Simulation summary

When trigonal tin disulfide (P-3m1) (1T, (0001)[1-100] shear, other stresses relaxed) is calculated with r²SCAN+rVV10 (remark: the indices depend on the axes' setting, which may be turned 180° about c from the usual one), the volume change (at 8.6% shear strain) is 1.1 %, the volume change (at 9.2% shear strain) is 1.2 %, the volume change (at 10.5% shear strain) is 1.4 % and the volume change (at 14% shear strain) is 1.9 %.
When the reaction Ti(N(CH3)2)2Cl2* → Ti(CH3NCH2)(N(CH3)2)Cl2* + H* on Si/Ti-terminated Ti5Si3(0001) is calculated with harmonic transition-state theory on optB88-vdW//rev-vdW-DF2 (remark: the same calculation in rev-vdW-DF2 missed its lab check on barriers; the program warned about an electronic state; the barrier may be far too high, as the path may not begin at the reactant's lowest pose; it probably has a faster way to split), the log10 of the forward rate constant in s⁻¹ (200 °C) is 8.2, the log10 of the forward rate constant in s⁻¹ (300 °C) is 9.0, the log10 of the forward rate constant in s⁻¹ (400 °C) is 9.6, the log10 of the backward rate constant in s⁻¹ (300 °C, per site at unit coverages) is -1.6 and the log10 of the reaction probability per collision from the gas (300 °C) is 0.0.
When an O vacancy with 2 N in place of 2 O beside it near the interface of amorphous Al2O3 on ZnO(11-20) (0.5 Å into the amorphous Al2O3 from interface 1) is calculated with r2SCAN (remark: one site in one model; a lower structure may be missing; not checked against measurements), the passivation reaction energy (negative if exothermic) exchanging atoms with N2 molecules and O2 molecules (Fermi level at mid-gap of ZnO) is 8.55 eV.
When an unsupported (111) nanosheet comprising 6 cationic layers of m-ZrO2 (P21/c) (clean surfaces, 2 Y substituting for Zr and 1 O vacancy per 49 Å² cell, dopants in the surface cation layer) is calculated with r²SCAN+rVV10 (remark: not checked against measurements; the k-mesh can miss a band edge), the ionisation energy (face near the dopants) is 6.65 eV, the ionisation energy (far face) is 6.92 eV, the electron affinity (face near the dopants) is 2.65 eV, the electron affinity (far face) is 2.92 eV and the theoretical band gap (counting any surface states) is 4.00 eV.
When CdTe (F-43m) with Sb on 3.12% of the Te sites (4.5×10²⁰ cm⁻³) (periodic array of neutral dopants, at the undoped r2SCAN+rVV10 lattice, no spin-orbit coupling) is calculated with LAK on r²SCAN geometries (remark: not checked against measurements), the shift on doping of the lowest level into which the valence band edge splits is -0.332 eV, the spectral weight of the lowest level into which the valence band edge splits is 18 %, the shift on doping of the second-lowest level into which the valence band edge splits is 0.155 eV and the spectral weight of the second-lowest level into which the valence band edge splits is 81 %.
We ran ωB97X-D3(BJ) on the reactant complex of the gas-phase protolysis Nb(N(CH3)2)5 + CH3CH(CH3)OH → Nb(CH3CH(CH3)O)(N(CH3)2)4 + HN(CH3)2 (multiplicity = 1) and found that its entropy at 298 K and 1 bar relative to the separated reactants is -189.9 J/(mol K) and its total Hirshfeld charge on the first reactant's atoms is -0.16 e.
We ran HISS on a near-interface interstitial O atom in the HfO2-on-GaN(0001) stack (0.3 Å into the GaN from interface 1, the Ga face, (0001), of GaN against HfO2, bonded to 1 Ga + 1 N at charge 0, bonded to 1 Ga + 2 Hf at charge -2, Fermi level at the VBM of GaN, against O2 molecules) (remark: one site in one model; the defect moves or rebonds away from this site; its depth differs with its charge; not checked against measurements) and found that its formation energy (charge -1) is 2.87 eV and its formation energy (charge -2) is 3.71 eV.
When Sc on Si's site next to a vacancy of C in 4H-SiC (P63mc) (4H polytype, charge 0, spin 1/2, on the hexagonal site of C and the quasi-cubic site of Si, about Cs symmetry) is calculated with r²SCAN on HSE06 geometries, the net spin on all the C atoms is 0.25 electrons, the net spin on all the Sc atoms is 0.15 electrons and the net spin on all the Si atoms is 0.60 electrons.
When substitutional C on the O site (C_O) in hexagonal lanthanum oxide (net magnetization 1 μB (q = +5), 0 μB (q = +4), metastable geometry for q = +5) is calculated with HISS (remark: it has rearranged away from the named sites; one charge is never the lowest (negative U); an unsure charge correction; the host also self-traps holes; such values missed their lab check), the vertical photoionization energy (hole release from charge +5) is 2.82 eV.
We ran PBEsol on the band of the symmetric N-C stretch of CH3 bonded to N (3 modes per cell) at the reacting site after the step Ge-H* + Hf(NMe2)4 → Ge-Hf(NMe2)3* + HNMe2 on H-passivated Ge(100)-2×1 surface made up of H–Ge–Ge–H dimers (cell covering 1.3 square nanometres) (remark: the product may have lower forms) and found that its mean length of the stretching bonds is 1.446 Å.
We ran PBEsol on the band of the antisymmetric Ru-O stretch of O bonded to C and three Ru (mixed with the skeletal bend at Ru bonded to O and 9 Ru; 2 modes per cell) at the reacting site before the step OMe* → O* + CH3* (earlier: OMe is adsorbed alone) on bare ruthenium (0001) substrate (cell covering 1.0 square nanometres) and found that its mean length of the stretching bonds is 2.137 Å.
We ran r²SCAN on HSE06 geometries on La on Zr's site next to Si on Zr's site in monoclinic ZrO2 (P21/c) (charge 0, spin 1/2, about C1 symmetry, nucleus: O with 1 O at 2.13 Å and 3 Zr at 2.19 to 2.27 Å, with the most spin) (remark: a lower, rearranged state exists; in a test radical the isotropic part was over 25% off the all-electron value) and found that its isotropic ¹⁷O hyperfine coupling a is -102 MHz and its axial ¹⁷O hyperfine coupling b (A∥ = a + 2b) is -105 MHz.